First-principles data

At the r2SCAN meta-GGA level, Li8HgAl2 in R-3m shows a reflectance (450 nm) of 25 %, a reflectance (550 nm) of 75 %, a reflectance (633 nm) of 83 % and a reflectance (650 nm) of 84 %.

According to r2SCAN meta-GGA, Ni5PtAl2 in Pbam has a field gradient Vzz (Al) of 0.38 ×10²¹ V/m², a field gradient's asymmetry (Al) of 0.59, a quadrupole coupling size (Al) of 1.34 MHz and a highest NQR line (Al) of 0.378 MHz.

According to r2SCAN+rVV10, KTl3U2S6 in C2/m has an electron mass (along b) of 16 m_e and an electron mass (along c) of 31 m_e.

At the r2SCAN meta-GGA level, Sr4Pt2Cu in R-3m shows a mean Bader charge (Sr) of 1.26 e, a mean Bader charge (Pt) of -2.08 e and a mean Bader charge (Cu) of -0.88 e.

At the r2SCAN meta-GGA level, PrZn in Pm-3m shows a bulk modulus of 55 GPa.

According to r2SCAN meta-GGA, ZnPO3F in P-1 has a bulk over shear modulus of 1.84, a longitudinal sound speed of 3.84 km/s, a transverse sound speed of 2.16 km/s, a mean sound speed of 2.40 km/s, a Debye temperature of 298 K and a minimum lattice thermal conductivity of 0.79 W/(m K).

At the r2SCAN meta-GGA level, Er2Mn12P7 in P-6 shows a largest spin moment within a sphere without 4f moments of 3.71 μB.

According to r2SCAN meta-GGA, Pb2(SO4)F2 in C2/c has an electrons per atom (filled shells, Pb 6s) of 1.9, a band centre from the valence band top (filled shells, Pb 6s) of -5.24 eV, an electrons per atom (filled shells, Pb 6p) of 0.7, a band centre from the valence band top (filled shells, Pb 6p) of -4.35 eV, an electrons per atom (filled shells, S 3p) of 1.2 and a band centre from the valence band top (filled shells, S 3p) of -6.55 eV.

According to r2SCAN meta-GGA, BiScUO6 in P-31c has a r2SCAN gap without the coupling of 1.75 eV.

At the r2SCAN meta-GGA level, Ag2RuF6 in C2/m shows an electron density of states mass of 17 m_e, an effective density of conduction states at 300 K of 1.8e+21 per cm³, a distance to the next conduction band of its spin of 0.00 eV, a hole mass of 8.1 m_e, a hole density of states mass of 9.1 m_e and an effective density of valence states at 300 K of 6.9e+20 per cm³.

At the r2SCAN meta-GGA level, Mn2AlSi in I4/mmm shows a computed band gap of 0.0 eV.

According to r2SCAN meta-GGA, HfTi2NiPd3As4 in Pm has a volume of 17 Å³ per atom.

At the r2SCAN+U level, Li2TiV3O8 in R-3m shows a colour CIELAB (L*) of 41, a colour CIELAB (a*) of -5, a colour CIELAB (b*) of -2 and a colour CIELAB (C*) of 6.

At the r2SCAN+rVV10 level, Tl2MnNpTe4 in P2/m shows a states at the Fermi level of 0.15 per eV per atom.

At the r2SCAN meta-GGA level, Mn4Co8GaSi3 in R-3m shows a bulk modulus of 227 GPa.

At the r2SCAN+rVV10 level, C12H17OP in P21 shows a gap slope with pressure of -79.0 meV/GPa, a computed gap slope with log volume of 0.94 eV, a computed least direct gap slope with log volume of 0.72 eV and a hydrostatic bulk modulus of 11.9 GPa.